DFT results

Within r²SCAN+rVV10, the reaction N-H* + AlMe2Cl → N-AlMeCl* + CH4 (first ligand exchange) on AlN(10-10) surface terminated by one NH2 per top-layer Al and one H per top-layer N (0.93 nm² cell) (remark: not checked against measurements) is found to have an E_ads of the unreacted molecule (negative = bound) of -1.82 eV, an energy of reaction between isolated reactants and isolated products of -2.64 eV, a best-site reaction energy including product desorption, from separated reactants to separated products (best of the sites found) of -2.87 eV, a pre-desorption reaction energy, from separated reactants to adsorbed products of -2.76 eV and an energy cost of desorbing the gaseous product from the surface of 0.12 eV.
Within HSE06-D3(BJ)//r²SCAN+rVV10, the ligand transfer F* + Zn(CH3)2 → CH3* + ZnF(CH3), which hands CH3 to a top Si atom (originally bonded to 3 O and 1 F) on α-cristobalite SiO2(101) with an F coverage of 4.9 nm⁻² (1.63 nm² cell) (remark: not checked against measurements) is found to have an adsorption energy E_ads prior to reaction, with negative values for exothermic adsorption of -0.37 eV, an E_rxn, isolated reactants to isolated products of 0.20 eV, an energy of the adsorbed product state with respect to the separated reactants of -0.27 eV and a desorption energy of the gaseous reaction product of 0.47 eV.
The reaction SiCl2(g) + Cl* → SiCl3* (insertion in a surface bond) at a surface Ge atom next to Ge on Si(001)-2x1:Cl (2.36 nm² cell) was studied in r²SCAN+rVV10 (remark: not checked against measurements), where its E_ads of the unreacted molecule (negative = bound) equals -0.32 eV and its product energy referenced to the separated reactants equals -2.05 eV.
The reaction CH3Cl(g) → CH3* + Cl* (dissociative adsorption; CH3 goes to the C atom and Cl to the Si atom) at an atom of a step's edge and a top atom bonded to it (bare Si and bare C) on otherwise H-covered 4H-SiC(000-1) with bilayer steps (2.62 nm² cell) was studied in HSE06-D3(BJ)//r²SCAN+rVV10 with a ωB97M-V cluster correction (remark: not checked against measurements), where its E_ads of the unreacted molecule (negative = bound) equals -0.64 eV and its product energy referenced to the separated reactants equals -4.22 eV.
Within RPBE//r²SCAN+rVV10, the reaction H2Se(g) → SeH* + H* (dissociative adsorption) at two bonded surface atoms (bare Si and bare Si) on otherwise H-terminated Si(110) (1.25 nm² cell) (remark: not checked against measurements) is found to have an E_ads of the unreacted molecule (negative = bound) of -0.25 eV and a product energy referenced to the separated reactants of -2.15 eV.
Within RPBE//r²SCAN+rVV10, the etch step *HfCl + HCl(g) → *HfCl-Cl + H (on 1 O) (HCl splitting its H-Cl bond; once the site has reacted with 1 HCl) on clean (001)-oriented slab of monoclinic HfO2 (1.06 nm² cell) (remark: not checked against measurements; the surface is metastable, as it has a lower form) is found to have an adsorption energy E_ads prior to reaction, with negative values for exothermic adsorption of 0.19 eV and an energy of reaction, separated reactants to product of -0.16 eV.
Within HSE06-D3(BJ)//r²SCAN+rVV10, the ligand transfer O* + TiF4 → O-TiF3* + F*, which hands F to a top In atom (originally bonded to 5 O) on bare bixbyite In2O3(111) (1.78 nm² cell) (remark: not checked against measurements) is found to have an adsorption energy E_ads prior to reaction, with negative values for exothermic adsorption of -1.92 eV.
The ligand transfer F* + TiCl4 → Cl* + TiFCl3, which hands Cl to a top La atom (originally bonded to 9 F) on LaF3(0001) (1.33 nm² cell) was studied in r²SCAN+rVV10 (remark: not checked against measurements), where its adsorption energy E_ads prior to reaction, with negative values for exothermic adsorption equals -1.31 eV.
The etch step (*Ge)3GeH + HF(g) → (*Ge)2GeHF + *GeH (HF breaking the Ge-Ge back bond) on Ge(111):H (1 H per top Ge) (1.25 nm² cell) was studied in rev-vdW-DF2//r²SCAN+rVV10 (remark: not checked against measurements), where its adsorption energy ΔE_ads of the unreacted species (more negative = more strongly bound) equals -0.15 eV and its relative energy of the product (separated reactants = 0) equals 0.62 eV.
Within r²SCAN+rVV10, the reaction Si2H6(g) + H* → SiH3* + SiH4(g) (exchange with a surface group; the molecule's Si atom gives one of its own H atoms to the leaving group, and takes the surface's) at a surface Si atom on H-covered Si(001)-2×1, with one P atom just under the site (2.36 nm² cell) (remark: not checked against measurements) is found to have an E_ads of the unreacted molecule (negative = bound) of -0.33 eV, an energy of reaction between isolated reactants and isolated products of -0.27 eV, a pre-desorption reaction energy, from separated reactants to adsorbed products of -0.43 eV and an energy cost of desorbing the gaseous product from the surface of 0.16 eV.
Within r²SCAN+rVV10, the etch step *Al + *OH + HBr(g) → *Al-Br + H2O(g) (HBr turning OH into H2O) on amorphous Al2O3 surface bearing 7.2 OH per square nanometre (1.11 nm² cell) (remark: not checked against measurements; one patch of a glass that a learned potential made; the surface is metastable, as it has a lower form) is found to have an adsorption energy E_ads prior to reaction, with negative values for exothermic adsorption of -0.52 eV and an energy of the separated products relative to the separated reactants, at the most favourable site found of -0.48 eV.
The ligand transfer F* + SiCl4 → Cl* + SiFCl3, which hands Cl to a top In atom (originally bonded to 6 F) on InF3 (01-12) surface (1.17 nm² cell) was studied in RPBE//r²SCAN+rVV10 (remark: not checked against measurements), where its adsorption energy E_ads prior to reaction, with negative values for exothermic adsorption equals 0.37 eV, its E_rxn, isolated reactants to isolated products equals -0.68 eV, its energy of the adsorbed product state with respect to the separated reactants equals -0.13 eV and its desorption energy of the gaseous reaction product equals -0.54 eV.
Within ωB97M-V//r²SCAN+rVV10, the ligand transfer F* + Si(CH3)4 → CH3* + SiF(CH3)3, which hands CH3 to a top Y atom (originally bonded to 3 O and 3 F) on fluorinated (111) surface of cubic bixbyite Y2O3, 3.1 F atoms/nm² (1.94 nm² cell) (remark: not checked against measurements) is found to have an adsorption energy E_ads prior to reaction, with negative values for exothermic adsorption of -0.50 eV, an E_rxn, isolated reactants to isolated products of 1.34 eV, an energy of the adsorbed product state with respect to the separated reactants of 0.31 eV and a desorption energy of the gaseous reaction product of 1.02 eV.
Within RPBE//r²SCAN+rVV10, the ligand transfer F* + Al(CH3)3 → CH3* + AlF(CH3)2, which hands CH3 to a top Al atom (originally bonded to 5 F) on α-AlF3(11-20) surface (1.39 nm² cell) (remark: not checked against measurements) is found to have an adsorption energy E_ads prior to reaction, with negative values for exothermic adsorption of -0.66 eV, an E_rxn, isolated reactants to isolated products of -0.22 eV, an energy of the adsorbed product state with respect to the separated reactants of -0.93 eV and a desorption energy of the gaseous reaction product of 0.71 eV.
The etch step *Ga + *OH + HF(g) → *Ga-F + H2O(g) (HF turning OH into H2O) on GaAs(110), with one OH on each top Ga and one H on each top As (1.35 nm² cell) was studied in RPBE//r²SCAN+rVV10 (remark: not checked against measurements; the surface is metastable, as it has a lower form), where its adsorption energy E_ads prior to reaction, with negative values for exothermic adsorption equals -0.50 eV, its E_rxn, isolated reactants to isolated products equals -0.45 eV, its energy of the adsorbed product state with respect to the separated reactants equals -0.32 eV and its desorption energy of the gaseous reaction product equals -0.13 eV.
Within HSE06-D3(BJ)//r²SCAN+rVV10, the ligand transfer F* + Al(CH3)3 → CH3* + AlF(CH3)2, which hands CH3 to a top Zr atom (originally bonded to 6 F) on β-ZrF4(100) surface (1.54 nm² cell) (remark: not checked against measurements) is found to have an adsorption energy E_ads prior to reaction, with negative values for exothermic adsorption of -1.32 eV, an E_rxn, isolated reactants to isolated products of 0.22 eV, an energy of the adsorbed product state with respect to the separated reactants of -1.60 eV and a desorption energy of the gaseous reaction product of 1.82 eV.